Mg2PdGa8 [P4/mmm]
functional: BEEF-vdW
density of states within about 0.4 eV of the Fermi level: 0.359 states/eV per atom